Simulation summary

crystal & symmetry & case & theory & remark & result \\
\hline
CaCdCu$_{4}$O$_{6}$ & Pmm2 & -1.5% (100) biaxial strain & PET-OMAD-S (machine-learned potential) & without LO-TO splitting & ω$_{max}$(Γ) 616 cm^-1 \\
BeTe$_{4}$Zn$_{3}$ & P-43m & - & DFT (PBEsol) & - & highest Γ-point phonon frequency of the simulation cell 426.5 cm^-1; formation energy referenced to the F-43m phases of ZnTe and BeTe 11.89 meV atom⁻¹ \\
Hg$_{2}$Te$_{3}$Zn & I-4m2 & - & Stillinger-Weber (force field) & without LO-TO splitting & ω$_{max}$(Γ) 258 cm^-1 \\
AsGa$_{3}$P$_{2}$ & P3m1 & -0.75% (0001) biaxial strain & WC & - & energy relative to the unstrained structure 1.398 meV atom⁻¹; average in-plane normal stress (+ tensile, − compressive) -1.400 GPa \\
Ca$_{3}$Cu$_{2}$Mg & P4/mmm & +1% (100) biaxial strain & PET-OMat-S (machine-learned potential) & - & volume per atom 25.6 Å^3/atom \\
CaO$_{3}$ & Aea2 & - & DFT (LDA) & - & enthalpy of formation -1.84 eV atom⁻¹ \\
BCaPPt$_{2}$ & I4mm & - & r2SCAN+rVV10 & - & enthalpy of formation -0.70 eV atom⁻¹ \\
N$_{6}$NbTa$_{4}$V & P-6 & - & DFT (PBEsol) & - & enthalpy of formation -1.29 eV atom⁻¹ \\
VNbC2 & P-6m2 & - & MACE-MPA-0 (machine-learned potential) & - & compression modulus 207 GPa \\
BiGaMg$_{2}$O$_{6}$ & R3 & - & PBEsol0 & - & calculated electronic band gap 3.71 eV \\
In3Ga5Se5S3 & P3m1 & - & rVV10 & - & harmonic mean of the directional hole effective masses 0.140 m₀; G$_{VRH}$ 16.81 GPa; VRH-averaged elastic modulus E 42.70 GPa; elastic stiffness constant C$_{11}$ 78.62 GPa; elastic stiffness constant C$_{12}$ 24.39 GPa \\
Al$_{2}$GaN$_{3}$ & I4/mmm & at 10 GPa & DFT (PBEsol) & without LO-TO splitting & ω$_{max}$(Γ) 740 cm^-1 \\
Cu6In2N & Fm-3m & - & SG4 & doubtful & average DOS within approximately ±0.2 eV of the Fermi level 0.481 states/eV per atom \\
AuCdNiSr & R3m & (11-20)-plane biaxial strain: +4.5%, cell clamped out of plane & SevenNet-l3i5 (machine-learned potential) & without LO-TO splitting & ω$_{max}$(Γ) 158 cm^-1 \\
Al$_{5}$NiY & P4/mmm & - & DFT (PBEsol) & - & compression modulus 97 GPa \\
Mg3AsClI2 & Pm & - & TM & doubtful & harmonic mean of the directional hole effective masses 0.563 m₀ \\